{"compound": "Mo2MgO4", "space_group": "Fd-3m", "system": "temperature: 300, grain: 50, mass of: Mo, mass: 27.0", "method": "Boltzmann equation in r²SCAN+U, with Mo's mass set to 27", "remark": "without scattering by spins", "r2SCAN+U Boltzmann-transport lattice thermal conductivity κ_lat at 300 K, averaged over x, y and z, with the mass of one element artificially changed [W/m-K]": 40.10, "largest principal value of the r2SCAN+U BTE lattice thermal conductivity tensor at 300 K after mass substitution on one element [W/m-K]": 40.10, "smallest principal value of the lattice thermal conductivity tensor at 300 K from the Boltzmann transport equation with r²SCAN+U and a modified mass for one element [W/m-K]": 40.10, "r²SCAN+U Boltzmann-transport phonon thermal conductivity anisotropy factor (maximum/minimum) at 300 K with one element's atomic mass altered": 1.00, "isotopically pure κ_lat at 300 K (orientational average, phonon BTE, r²SCAN+U, mass substitution on one element) [W/m-K]": 41.73, "a-axis lattice thermal conductivity at 300 K (BTE, r2SCAN+U, atomic mass of one element modified) [W/m-K]": 40.10}
{"compound": "InPd4Ge", "space_group": "Pmc21", "method": "DFT-r2SCAN", "spin polarization of the current (negative for minority spin) [%]": 0.00, "lowest plasma frequency ωp along any direction [eV]": 2.68, "maximum plasma frequency over all directions [eV]": 4.36, "resistivity–mean free path product [10⁻¹⁶ Ω m²]": 24.1, "resistivity–mean free path product along the most favorable axis [10⁻¹⁶ Ω m²]": 17.0, "product of bulk resistivity and mean free path along the least favourable axis [10⁻¹⁶ Ω m²]": 36.0}